DFT results

With DFT-r2SCAN, we obtain for Al substituting for Ge in BeHgGeSe4 (I-4) (1 in 5) a lattice parameter along the a axis of 5.701 angstrom, a c of 10.46 angstrom, an average of the 4 shortest interatomic distances from the doping site of 2.393 angstrom and a relative change in volume per atom of -0.084 %.
Calculations on the (110) face of tetragonal Zr$_8$Sn (I4/mmm, no. 139) (film 13.6 angstroms in thickness) with DFT-HSE06 (remark: doubtful: it includes the strain energy of another functional's geometry) yield a surface energy σ of 1.82 J m⁻².
With DFT-PBEsol, we obtain for trigonal Ba$_3$FeTaNbO$_9$ (P3m1, no. 156) a total magnetic moment per atom of 0.27 μ_B/atom.
With DFT-r2SCAN, we obtain for the (100) face of tetragonal YFe$_4$Ge$_2$ (P4$_2$/mnm, no. 136) (film 3.6 angstroms in thickness) (remark: doubtful) a work function φ of 4.40 eV.
Calculations on Se-site Br (BrSe) (next to 1 Ta and 2 W) in a sheet of TaWS$_2$Se$_2$ (substitution level 1/12) with DFT-PBEsol yield a DOS within ~0.4 eV of E$_F$ of 0.439 states/eV per atom.
Calculations on the (10$\bar{1}$1) face of rhombohedral W$_4$Ni$_9$ (R$\bar{3}$m, no. 166) (film 7.9 angstroms in thickness) with DFT-HSE06 yield a DOS within ~0.2 eV of E$_F$ of 0.695 states/eV per atom.
Calculations on the (010) surface of BaYCuSe3 (P21/m) (6.1 Å film) with DFT-PBEsol yield an ionization potential (IP) of 4.30 eV.
Calculations on neutral antisite Ni on the Ti sublattice (NiTi) in monoclinic TiNiSi$_4$ (C2/m, no. 12) (36-atom host supercell, chemical potentials taken from the elemental phases) with SevenNet-l3i5 (machine-learned potential) yield a defect formation energy of 0.97 eV.
With DFT-PBEsol, we obtain for P substituting for As in Tl3AsS3 (R3m) (under +1.6% of biaxial strain in the (0001) plane, 1 in 4) a lattice parameter along the a axis of 9.598 angstrom, a c of 6.789 angstrom, an average of the 3 shortest interatomic distances from the doping site of 2.123 angstrom and a relative change in volume per atom of -0.854 %.
Calculations on Mg-site Au (AuMg) in tetragonal Mg$_2$Pd$_8$Zn (P4/mmm, no. 123) (dopant: Au, 12.5%) with DFT-PBEsol yield a DOS within ~0.4 eV of E$_F$ of 0.763 states/eV per atom.
Calculations on W-site Pb (PbW) in cubic WAl$_{12}$ (Im$\bar{3}$, no. 204) (substitution level 1/4) with r2SCAN+SOC (remark: doubtful: it includes the strain energy of another functional's geometry) yield a substitutional energy of 3.87 eV.
Calculations on the (11-20) surface of MgPb2SSe2 (P3m1) (4.1 Å film) with DFT-PBEsol yield a surface energy σ of 0.26 J m⁻².